DFT results

* a-SiO2 with 4.1 OH/nm², reaction O-H* + (O)2Al(OiPr)* → (O)3Al* + iPrOH (later ligand exchange; following O-H* + AlMe2(OiPr) → O-AlMe(OiPr)* + CH4 and then O-H* + O-AlMe(OiPr)* → (O)2Al(OiPr)* + CH4; the grafted Al is bonded to two O, one OH and one Si of the surface), 1.45 nm² surface cell: r2SCAN+rVV10 (remark: one patch of a glass that a learned potential made) d(H–O) at the TS (bond formed) 1.08 angstrom, transition-state interatomic distance of the O–H bond broken in the reaction 1.44 angstrom, transition-state interatomic distance of the Al–O bond broken in the reaction 1.81 angstrom, ν_i(TS), lower bound 617 1/cm